Calculated properties

Crystal	Space group	System	Theory	Remark	Result
SiC	P6_3mc	substitutional Ge on the Si site at the (5,3) triple Shockley stacking fault on the (0001) plane, 4H polytype, Zhdanov notation read toward the Si face, charge state 0, relative to the same defect at the bulk h site	r2SCAN (VASP)	not checked against measurements	site energy (0.9 Å from the fault's middle towards the anion face, in cubic stacking) 0.021 eV; site energy (1.6 Å from the fault's middle towards the cation face, in hexagonal stacking) 0.000 eV; site energy (3.5 Å from the fault's middle towards the anion face, in cubic stacking) 0.018 eV; site energy (4.1 Å from the fault's middle towards the cation face, in cubic stacking) 0.031 eV; site energy (13.5 Å from the fault's middle towards the anion face, in cubic stacking) 0.034 eV
Si	Fd-3m	Al_Si at the (111) extrinsic stacking fault, defect charge -1, its bulk site taken as zero	HSE06 on r2SCAN geometries (VASP)	not checked against measurements	site energy (1.2 Å from the fault's middle, in cubic stacking) -0.023 eV; site energy (2.0 Å from the fault's middle, in hexagonal stacking) -0.028 eV; site energy (4.3 Å from the fault's middle, in hexagonal stacking) -0.030 eV